Computed values

[r2SCAN] orthorhombic yttrium nickelate, (1 1 -2) surface plane: E_surf = 1.46 J/m^2
[r2SCAN] Al4Zn4Mg3Cu5LiSe16 (space group P1), (1 1 1) surface plane: E_surf = 0.47 J/m^2
[r²SCAN+rVV10] MoSi2N4 (space group R3m), (11-20) surface plane: E_surf = 3.53 J/m^2
[r²SCAN+U+rVV10] Ti2Ge2F15 (space group P3), (10-11) surface (remark: perhaps lowered by a distortion): E_surf = 0.20 J/m^2
[r2SCAN] Ba2CaTeO6 (space group Fm-3m), (100) surface: E_surf = 1.18 J/m^2
[r²SCAN+rVV10] Ba4HfBi4 intermetallic (space group P-43n), (1 0 0) surface plane (remark: may be polar): E_surf = 0.56 J/m^2
[r2SCAN] copper scandium hafnium nitride (CuScHf2N4) (space group P63/mmc), (0001) surface plane: E_surf = 1.42 J/m^2
[r²SCAN+rVV10] In2Bi (space group P63/mmc), (10-10) surface (remark: perhaps lowered by a distortion): E_surf = 0.48 J/m^2
[r2SCAN] cesium potassium tin oxide (CsKSn2O3) (space group R-3m), (0001) surface plane: E_surf = 0.20 J/m^2
[r2SCAN] monoclinic lithium metaborate, (0 0 1) surface plane: E_surf = 0.26 J/m^2
[r2SCAN] OsPdSbTe3 (space group P21), (0 0 1) surface plane: E_surf = 0.48 J/m^2
[r2SCAN] cobalt silicide (Co3Si) (space group Cmcm), (0 0 1) surface plane: E_surf = 2.37 J/m^2